First-principles data

With r2SCAN+rVV10, we obtain for Hg8Mo3O13 in P2/c, No. 13 a formation energy from the elements of -1.2 eV atom⁻¹.
With hybrid DFT (HSE06), we obtain for BaCu2GeO4 in I4_1/acd, No. 142 (temperature: 300) a κL along c at room temperature (HSE06, phonon BTE) of 2.05 W m⁻¹ K⁻¹.
Calculations on the (210) facet of Cu2ZnSiSe2S2 in C2, No. 5 with DFT (r2SCAN) yield a surface formation energy of 0.5 J/m2.
Calculations on Ag3SbTe4 in I-42m, No. 121 (temperature: 300, bands: hse06) with derived from Boltzmann transport at a constant relaxation time (r2SCAN's bands fitted to HSE06's, with spin-orbit coupling), and from Boltzmann transport with scattering in proportion to the density of states (r2SCAN's bands fitted to HSE06's, with spin-orbit coupling) yield an intrinsic (undoped) Seebeck coefficient S at room temperature (consensus of both models) of -32 μV K⁻¹.
Calculations on Mg4TlPb3 in Im-3m with DFT (r2SCAN) yield a density of 7.59 g/cm³, a formation energy ΔEcp relative to the most competing phases of 79 meV atom⁻¹, a cohesive energy (E_coh) of 2.23 eV atom⁻¹ and a N(EF) of 0.35 per eV per atom.
Calculations on TaNbO3F3 in Cc, No. 9 with DFT (r2SCAN) yield a signed spin polarisation of the current (majority +, minority −) of 0.00 %, a minimum plasma frequency over all directions of 2.07 eV, an ωp (maximum over directions) of 2.95 eV, a resistivity × mean free path (ρλ) of 34.0 10⁻¹⁶ Ω m², a ρλ along the best axis of 21.8 10⁻¹⁶ Ω m² and a highest ρλ among the transport axes of 49.1 10⁻¹⁶ Ω m².
With hybrid DFT (HSE06), we obtain for K-β-alumina (KAl11O17) a computed bandgap of 6.7 eV.
With DFT (r2SCAN), we obtain for the (0001) facet of silicon sesquitelluride (Si2Te3) in P-3, No. 147 a surface formation energy of 0.0 J/m2.
With optB88-vdW, we obtain for GaSbSeS2 in Cmc2_1, No. 36 a net magnetization of 0.0 μ_B/atom.
With r2SCAN with spin-orbit coupling, we obtain for InAlSb2 in R3m, No. 160 a linear-in-k spin-splitting parameter of the conduction band edge from r²SCAN of 0.04 eV Å, a Rashba contribution to the spin texture at the conduction band edge (r2SCAN) of 0.00 % and a valence-band-edge valley splitting calculated with r²SCAN of 0.000 meV.
With DFT (r2SCAN), we obtain for calcium monotelluride (CaTe) in P6_3/mmc, No. 194 a shear elastic modulus of 8 GPa and a tensile modulus of 23 GPa.
Calculations on Mg3B4O in R-3m (spin-orbit: if heavy) with r2SCAN with the coupling to phonons yield a Sommerfeld coefficient γ (r2SCAN, SOC-corrected where applicable) of 6.26 mJ/(mol K²).